{"compound": "GeO₂ (amorphous)", "system": "reaction Ge-O + HF → Ge-F + H-O of one molecule with one Ge-O bond, no molecule present yet, one scissile bond of 1.76 Å chosen for a low-energy TS, Ge to be attacked linked to 4 O, leaving-group O linked to 2 Ge at 110° to that bond", "method": "r2SCAN+rVV10", "remark": "a learned potential made the glass", "Bader charge of the attacked Ge [e]": 2.47, "Bader charge of the leaving O [e]": -1.21}
{"compound": "GeS₂ (amorphous)", "system": "reaction Ge-S + H2O → Ge-OH + H-S of one molecule with one Ge-S bond, in the reactant complex for cleavage of one typical Ge–S bond (length 2.22 Å, Ge–S–Ge angle 100°, Ge center bound to 4 S, departing S to 2 Ge)", "method": "r2SCAN+rVV10", "remark": "a learned potential made the glass", "Bader charge of the attacked Ge [e]": 1.39, "Bader charge of the leaving S [e]": -0.71, "Bader charge of the molecule's O [e]": -1.26, "Bader charge of the transferred H [e]": 0.60}